Within DFT (PBEsol), LaPdSn (space group P63/mmc) is found to have a Debye temperature Θ_D from the average sound velocity of 222.6 K.